PBEsol gives tetragonal CaMgSn (space group No. 129) an average DOS within approximately ±0.4 eV of the Fermi level of 0.246 states/eV per atom.

r2SCAN+D3(BJ) predicts that Cu-site Zn (Zn_Cu) in hexagonal CaCu₂Si (space group No. 194) (1 in 16) (remark: doubtful) has an average DOS within approximately ±0.4 eV of the Fermi level of 0.306 states/eV per atom.